Simulation summary

In2La4O (space group I4/mmm) | DFT (r2SCAN) | heat of formation -1.25 eV/atom
Ir4ScY (space group F-43m) | DFT (r2SCAN) | heat of formation -0.83 eV/atom
Ga3NiSc2 (space group Cm) | DFT (r2SCAN) | heat of formation -0.67 eV/atom
Au6Cu2Pd3 (space group P-1) | DFT (r2SCAN) | heat of formation -0.09 eV/atom